{"compound": "gaseous VCl3(NiPr2)", "system": "name: trichloro(diisopropylamido)vanadium", "method": "B2GP-PLYP-D3(BJ)//ωB97X-D3(BJ)", "remark": "not checked against measurements", "anion vertical electron detachment energy (VEDE) [eV]": 3.71}
{"compound": "the gas-phase dissociative ionization e⁻ + MgCpPh → MgPh⁺ + Cp + 2 e⁻", "method": "PBE0-D3(BJ)//ωB97X-D3(BJ)", "remark": "not checked against measurements", "thermodynamic threshold energy at 0 K [eV]": 10.13}
{"compound": "product complex of the gas-phase ligand exchange Al(N(CH3)2)3 + Si2H6 → AlH(N(CH3)2)2 + CH3N(CH3)SiH2SiH3", "system": "spin singlet", "method": "ωB97X-D3(BJ)", "entropy with respect to the infinitely separated reactants (298 K, 1 bar) [J/(mol K)]": -179.3, "Hirshfeld charge of the first reactant fragment [e]": 0.08}
{"compound": "bare Rh(111)", "system": "ordered monolayer of the carboxylic acid C13H10O2 (R-COOH → RCOO* + ½ H2, R = biphenyl-4-yl), 4.6 molecules per nm², 2 per cell", "method": "BEEF-vdW on rev-vdW-DF2 geometries", "remark": "not checked against measurements", "average reaction energy per adsorbate (uncoated surface and gas as reference, negative = favourable) [eV]": -0.97, "substrate workfunction (WF) before SAM deposition [eV]": 5.36}
{"compound": "a-InGaZnO₄ (6.9 OH/nm²)", "system": "C atom (in C2H7OSn; bonded to 3 H and Sn; one of 2 alike) of the adsorbed product of the step O-SnMe3* + H2O → O-SnMe2(OH)* + CH4 (earlier: SnMe4 binds at O-H and loses Me as CH4), coverage 0.86 × 10¹⁴ cm⁻²", "method": "r2SCAN+rVV10", "remark": "one small patch, and a learned potential made the glass; the surface is metastable, as it has a lower form; the product may have lower forms", "d(C–H) [Å]": 1.09, "d(C–Sn) [Å]": 2.12, "height relative to the topmost heavy atom of the surface before adsorption [Å]": 0.6}
{"compound": "gaseous MeCp", "system": "name: methylcyclopentadienyl radical", "method": "G0W0@ωB97X-D3(BJ)//ωB97X-D3(BJ)", "remark": "not checked against measurements", "binding energy of occupied level 19 counted down from the HOMO, degenerate levels counted once [eV]": 26.7}
{"compound": "polar Pca2₁ HfO₂ with cation-site fractions of 6.25% Al and 6.25% Nb", "system": "epitaxially strained to the (001) plane of the polar phase at -2% biaxial strain, in its own lowest-energy orientation, single Hf₂₈Al₂Nb₂O₆₄ SQS", "method": "r2SCAN+rVV10", "average Bader charge of Al [e]": 2.60, "average Bader charge of Hf [e]": 2.73, "average Bader charge of Nb [e]": 2.88, "average Bader charge of O [e]": -1.36}
{"compound": "transition state of the gas-phase insertion Ti(N(CH3)2)2Cl2 + SiF2 → Ti(N(CH3)2)2(SiClF2)Cl", "system": "on the singlet potential energy surface", "method": "ωB97X-D3(BJ)", "r(Ti–Cl) for the bond being broken [Å]": 2.38, "MBO(Ti–Cl) for the breaking bond": 0.72, "incipient Ti–Si bond distance [Å]": 2.80, "Mayer bond order (MBO) of the Ti–Si bond being formed": 0.47, "incipient Si–Cl bond distance [Å]": 2.53, "Mayer bond order (MBO) of the Si–Cl bond being formed": 0.43}
{"compound": "zinc-blende aluminum arsenide", "space_group": "No. 216", "system": "C-H pair (C_As–Hᵢ), charge 0, C3v symmetry, local vibrational mode: the 3rd highest of 9, a bend or wag of H across its bond to C, 2-fold degenerate", "method": "DFT-r2SCAN", "harmonic vibrational frequency [cm-1]": 563, "harmonic mode frequency ω (64-site supercell, Brillouin zone sampled at one point) [cm-1]": 564, "ω_harm (defect H → D) [cm-1]": 448, "harmonic frequency with ¹³C substituted for ¹²C at the defect C atom [cm-1]": 558}
{"compound": "otherwise passivated Si(110):H surface", "system": "reaction BH2* + H* → BH* + H2(g) (elimination from an adsorbed fragment; the group's H leaves with the other site's H) at two bonded surface atoms (Ge-BH2 and Ge-H), simulation cell of area 1.25 nm²", "method": "r2SCAN+rVV10", "Δμ⊥ per cell after the step vs. the surface before it (positive outward, any gas product removed) [e Å]": -0.02}
{"compound": "N* on Al/Co-terminated CoAl(110) with 5.5 Al(CH₃)* per nm²", "system": "A = 0.91 nm²", "method": "rev-vdW-DF2", "remark": "this method missed its lab check on clean surfaces", "formation energy relative to NH₃(g) and H₂(g) [eV]": 0.37, "adsorption energy relative to that on the clean surface (positive = destabilized) [eV]": 0.32}
{"compound": "intermediate in the aqueous cleavage of the Sn-O bond of Sn(OH)3-OGa(OH)2(H2O) (a cluster model of an oxide of In, Ga, Zn or Sn, such as IGZO or ITO) by HCl", "system": "3 further explicit waters, etchant at 1 mol/L, its parts already together, a path on which the metal first binds the new group; at this point: with the bond whole and a new group other than water on the metal", "method": "ωB97M-V/SMD//B3LYP-D4", "WBI(Sn–O_leaving)": 0.37, "IAO atomic charge at the Sn centre [e]": 1.84, "net atomic charge of the leaving O from IAO population analysis [e]": -0.83, "Sn-Cl WBO (newly formed bond)": 0.63}
{"compound": "α-cristobalite SiO2(101) with 4.9 F per nm²", "system": "ligand transfer F* + SnCl4 → Cl* + SnFCl3, which hands Cl to a top Si atom (originally bonded to 3 O and 1 F), 1.63 nm² cell", "method": "r2SCAN+rVV10", "ZPE correction to the activation energy from the adsorbed state [eV]": -0.01, "change in zero-point energy from the separated reactants to the transition state [eV]": 0.00, "ZPE correction to E_ads before reaction [eV]": 0.01, "reaction ZPE change, ΔZPE_rxn (separated products minus separated reactants) [eV]": -0.02}
{"compound": "amorphous InGaZnO_x (In/Ga/Zn molar ratio 3/2/1)", "system": "In atom (bonded to 6 O; 2.76 Å from the defect) at interstitial H (charge -1; as a hydroxyl; nearest metals Ga at 2.4 Å, In at 2.8 Å, Zn at 2.9 Å, Zn at 3.0 Å and Ga at 3.6 Å)", "method": "DFT-r2SCAN", "remark": "such values missed their lab check, which had only other elements; a learned potential made the glass; it may ionize in a larger cell; metals trap two of the electrons, and in HSE06 such forms are almost never as stable as charge +1; includes a lasting rearrangement of the glass", "¹¹⁵In C_Q [MHz]": -232, "asymmetry parameter of the nuclear quadrupole interaction": 0.36}
{"compound": "wurtzite aluminum nitride", "space_group": "No. 186", "system": "C-Mg pair (C_N–Mg_Al), charge -1, spin 1/2, about C3v symmetry, nucleus: Al with 4 N at 1.88 to 1.90 Å, 4.25 Å from the atom with the most spin, mean of 6 alike", "method": "PBEsol on HSE06 geometries", "²⁷Al nuclear quadrupole coupling constant (NQCC) [MHz]": 1.78, "Voronoi atomic spin population ρ [electrons]": 0.003}
{"compound": "surface reaction Al(CH₃)₃Br* + ZrBr₃* → Al(CH₃)₂Br* + Zr(CH₃)Br₃* on Al-terminated D0_23-ZrAl₃(110)", "method": "optB88-vdW//rev-vdW-DF2", "remark": "this method puts whole depositions too far uphill", "reaction energy with each species adsorbed separately [eV]": -0.95}